Computed values

| Crystal | Symmetry | System | Theory | Remark | Result |
|---|---|---|---|---|---|
| ZnIr2Mg3Si2 | P3m1 | - | GGA-PBEsol | - | density of states within about 0.2 eV of the Fermi level 0.206 states/eV per atom; shear modulus (Hill average) 75.19 GPa; Young's modulus (Hill average) 188.2 GPa; elastic constant C11 281.3 GPa; elastic constant C12 133.6 GPa; elastic constant C13 49.06 GPa |
| ZnAgAu2 | P4/mmm | 6 GPa | GGA-PBEsol | - | lowest optical phonon at the zone centre (negative if imaginary) 75.33 cm⁻¹ |
| nitrogen | P63/mmc | 1 GPa | rVV10 | - | lowest optical phonon at the zone centre (negative if imaginary) -72.40 cm⁻¹ |
| AlGaAs2 | R-3m | - | r²SCAN | - | formation energy -0.14 eV per atom |
| A15 Nb3Sn | Pm-3n | -2% uniaxial strain along [111] | HSE06 | - | density of states within about 0.2 eV of the Fermi level 1.033 states/eV per atom; uniaxial stress, positive in tension 0.088 GPa |
| GaAlIn2Se6 | P1 | - | LDA | doubtful: it includes the strain energy of another functional's geometry | energy of mixing from InAlSe3 and InGaSe3 in the Cc structure 0.537 meV/atom |
| InAl4NAs4 | R3m | - | r²SCAN | - | volume 21.2 Å³ per atom |
| Ba2KAsO5 | Immm | - | GGA-PBEsol | without LO-TO splitting | highest zone-center phonon 594 cm⁻¹ |
| Hf2CO | I41/amd | - | r²SCAN | - | volume 12.2 Å³ per atom |
| Al2Mg2CaN4 | Cm | - | r²SCAN | - | calculated band gap 2.81 eV |
| PtSnS2Se2 | C2/m | -0.8% uniaxial deformation along [001] | PET-MAD-S 1.6+D3(BJ) (machine-learned potential) | without LO-TO splitting | highest zone-center phonon 323 cm⁻¹ |
| Cu2SnSb | R3m | - | MS1 | doubtful: it includes the strain energy of another functional's geometry | formation energy 0.09 eV per atom |
| NiAs-type titanium arsenide | - | 2 GPa | LDA | - | density of states within about 0.2 eV of the Fermi level 0.768 states/eV per atom; mean Fermi velocity 3.154 10⁵ m/s |
| Ag4KCsRb2S4 | C2/m | +2% biaxial strain parallel to (100) | HSE06 | - | longest distance from S to its first shell of neighbours 2.623 Å; strain normal to the (100) plane -1.329 % |
| Ga2InPSb2 | P3m1 | 4 GPa | r2SCAN+SOC | - | calculated band gap 0.00 eV |
| Mn4TiSc | F-43m | -3% biaxial strain parallel to (111), zero out-of-plane strain | PET-OMat-S (machine-learned potential) | without LO-TO splitting | highest zone-center phonon 401 cm⁻¹ |
| Zn3MgS4 | P-43m | - | MS2 | - | volume 20.3 Å³ per atom |
| CaPdAlSi2 | I-4m2 | +2.4% biaxial strain in the (100) plane | r²SCAN | without LO-TO splitting | highest zone-center phonon 401 cm⁻¹ |
| ZnN6 | P21/c | +2% biaxial strain parallel to (001) | r2SCAN+D3(BJ) | - | longest distance from Zn to its first shell of neighbours 2.035 Å; strain normal to the (001) plane -2.077 % |
| AlGaMgO4 | Imma | - | OFR2 | doubtful: it includes the strain energy of another functional's geometry | formation energy -2.63 eV per atom |
| GaAl2Zn9 | P-1 | - | r²SCAN | - | formation energy 0.05 eV per atom |
| Rh2CaBaGe2 | P4mm | - | GGA-PBEsol | - | lowest optical phonon at the zone centre (negative if imaginary) 86.82 cm⁻¹; resistivity from phonons at 300 K (in the basal plane) 66.25 μΩ cm; resistivity from phonons at 300 K (along c) 45.55 μΩ cm; electron-phonon coupling constant λ 0.512; electrons' mean free path at 300 K 4.168 nm |
| BaPdBi2O6 | R3 | - | r2SCAN+D3(BJ)-ATM | - | hole mass (harmonic mean over directions) 1.804 m_e |
| ScCuGeS4 | I-4 | - | PET-OMat-S (machine-learned potential) | - | volume 23.2 Å³ per atom |